Calculated properties

- hydrogenated amorphous silicon nitride (SiN:H) with 20% H (modelled as Si44N62H26), reaction Si-N + H2 → Si-H + H-N of one molecule with one Si-N bond, mean over 3 typical bonds: r2SCAN on r2SCAN+rVV10 geometries (remark: the same calculation in r2SCAN+rVV10 missed its lab check on reaction energies; the glass is a bond-switching model; at some sites the attacked bond doesn't fully break) reaction energy ΔE referenced to the isolated molecule and the bare glass, negative if favorable 1.79 eV
- amorphous Al2O3 with 7.2×10¹⁴ OH/cm², reaction [C4H4N]* + MoCl5 → Cl* + [C4H4N]MoCl4 at a full inhibitor layer of pyrrole (bound by pyrrole + OH* → C4H4N* + H2O; 2.7 per nm²), less one molecule per cell,, 1.11 nm² supercell: rev-vdW-DF2//r2SCAN+rVV10 (remark: not checked against measurements; one patch of a glass that a learned potential made; the slab has a lower form) overall reaction energy, separated reactants to separated products -0.13 eV
- hydrogenated amorphous silicon carbonitride (SiCN:H) with 21% H (modelled as Si46N32C26H28), reaction Si-C + NH3 → Si-NH2 + H-C of one molecule with one Si-C bond, at one 1.91 Å bond picked as typical, with the attacked Si bonded to 2 N and 2 C, and the leaving C to 4 Si at angles of 98°, 118° and 137° to the bond: r2SCAN+rVV10 (remark: this method missed its lab check on reaction energies; the glass is a bond-switching model; other bonds change too; this glass's gap and easiest reactions may be those of defects) reaction energy ΔE referenced to the isolated molecule and the bare glass, negative if favorable 0.82 eV
- amorphous SrTiO3, reaction Ti-O + H2O → Ti-OH + H-O of one molecule with one Ti-O bond, at one 1.87 Å bond picked as typical, with the attacked Ti bonded to 4 O, and the leaving O to 2 Ti and 2 Sr at angles of 89°, 91° and 136° to the bond: PBE0-D3(BJ) on r2SCAN+rVV10 geometries (remark: the same calculation in r2SCAN+rVV10 missed its lab check on reaction energies; a learned potential made the glass; other bonds change too; the search is unsure in glasses with a metal) reaction energy ΔE referenced to the isolated molecule and the bare glass, negative if favorable -0.25 eV